DFT results

| formula | space group | case | theory | remark | result |
|---|---|---|---|---|---|
| Ta2WMoSe8 | P-6m2 | P substituting for Se (site 2 of 4), 1 in 32 | HSE06+D3(BJ) | doubtful: the cell isn't fully relaxed | density of states within about 0.4 eV of the Fermi energy 0.314 states/eV per atom |
| NaZr₂VF₁₁ | C2/m | S_F (site 4 of 5), site fraction 1/22 | HSE06 | - | calculated maximum bandgap in the neighbourhood of the Fermi energy 2.531 eV; calculated HOMO-LUMO energy gap ΔE_HL 0.000 eV; total spin moment per cell 5 Bohr magnetons; largest local spin magnetic moment μ_spin 2.333 Bohr magnetons |